DFT results

Ta2CoAl3 (space group P63/mmc) / PBEsol / electronic DOS in a window of about ±0.4 eV centered on the Fermi energy: 0.698 states/eV per atom
Pt7Ag4(001) surface (space group C2/m), 20.1 Å film / r2SCAN / specific surface energy: 1.6 J m-2